Computed values

La4Ni3Ru in Pmm2 | r²SCAN | unscreened plasma energy of free electrons: 3.46 eV | least unscreened plasma energy over polarisations: 2.30 eV | lowest plasmon: 10.27 eV | plasmonic quality −ε1/ε2 at 633 nm: 0.11 | sunlight absorbed by an opaque piece: 38 % | daylight through a 10 nm film: 18 %
SrPd6Si6 in Ibam | r²SCAN | interband ε2 (3 eV): 12 | interband ε2 (5 eV): 8.2
Al₂Fe₅ in R3̄m | r²SCAN | states at the Fermi level per eV per atom of its element (Fe 3d): 0.83 | states at the Fermi level per eV per atom of its element (Al 3p): 0.24
In₂ZnCa₄ in R3̄m | r²SCAN | colour CIELAB (L*): 77 | colour CIELAB (a*): -2 | colour CIELAB (b*): -2 | colour CIELAB (C*): 3